Computed values

1. W₂Os₃Ir₃ intermetallic (P2₁/m), (0 0 1) facet, slab: large: BEEF-vdW, on RPBE's structures ΔE_ads of N* (DFT, BEEF-vdW) -1.08 eV, ΔE_ads of O* (DFT, BEEF-vdW) -0.34 eV, E_ads(N) − E_ads(O) (BEEF-vdW) -0.74 eV
2. lithium nickel germanide (Li₂NiGe) (F4̄3m), (1 1 0) facet, slab: large: BEEF-vdW, on RPBE's structures ΔE_ads of N* (DFT, BEEF-vdW) -0.10 eV